{"formula": "orthorhombic ordered Hf0.75Ti0.25S2", "sg": "Pmm2", "xc": "MACE-MPA-0 (machine-learned potential)", "formation energy [eV/atom]": -1.40}